- Cs3La3Si2I4 (Cc), Ba substituting for La (site 1 of 3), 1 in 6: DFT-PBE substitution energy -0.05 eV
- SiO2 (I-4), Ge substituting for Si, 1 in 12: DFT-PBEsol (remark: doubtful: it includes the strain energy of another functional's geometry) substitution energy 3.57 eV
- manganese dioxide (P4_2nm, No. 102), H_O defect, substitution level 1/24: DFT-r2SCAN (remark: doubtful: it includes the strain energy of another functional's geometry) substitution energy 2.92 eV
- tantalum disilicide (P3_112, No. 151), Nb_Ta defect, substitution level 1/9: DFT-PBE (remark: doubtful: it includes the strain energy of another functional's geometry) substitution energy -0.26 eV